1. RbNa<sub>2</sub>NiO<sub>3</sub> (space group Pmmn): PBE+U a-axis lattice constant 6.051 Å, b 6.433 Å, unit cell dimension c 6.159 Å
2. W2SeTe3 (space group Pm), +3% uniaxial strain along [010], other dimensions held: r²SCAN+D3(BJ) nearest-neighbor distance averaged over all atoms 2.687 Å, distance from selenium to the closest atom in its first coordination shell 2.521 Å, longest Se–X distance (X = first-shell neighbor) 2.707 Å
3. PdAg<sub>3</sub> (space group I4/mmm), +3% strain applied along the [001] axis: EAM (force field) V/N 16.5 Å3/atom
4. HfMoN<sub>2</sub> (space group Pmm2): DFT (PBEsol) V/N 10.7 Å3/atom
5. La<sub>2</sub>ScAlO<sub>6</sub> (space group R-3): PBE0 calculated band gap 6.91 eV
6. In<sub>5</sub>P<sub>2</sub>AsN<sub>2</sub> (space group Cm): PET-OMAD-S (machine-learned potential) Voigt–Reuss–Hill shear modulus 34.52 GPa, Hill-averaged Young's modulus 90.54 GPa, ν<sub>H</sub> 0.311, empirically estimated Vickers hardness 5.213 GPa, polycrystalline longitudinal sound velocity 4.684 km s⁻¹, polycrystalline transverse sound velocity 2.452 km s⁻¹
7. VZr<sub>2</sub>TaSi<sub>4</sub> (space group Pmm2): DFT (PBEsol) V/N 15.9 Å3/atom
8. BaPbF<sub>2</sub>Cl<sub>2</sub> (space group R-3m): SevenNet-0 (machine-learned potential) V/N 26.7 Å3/atom
9. Bi2TaSbO8 (space group Cmmm): r2SCAN meta-GGA energy per atom referenced to the Immm atomic arrangement 0.403 meV/atom
10. Ge2SiC (space group Pmm2), +2% uniaxial strain along [010]: DFT (PBE) min. optical phonon freq. at Γ (imag. as negative) 128.0 1/cm
11. Y<sub>3</sub>Au<sub>4</sub> (space group R-3): r2SCAN meta-GGA V/N 22.3 Å3/atom
12. GeSi2O6 (space group C2), -1.6% biaxial strain in the (001) plane: HSE06@PBE calculated smallest direct gap 6.894 eV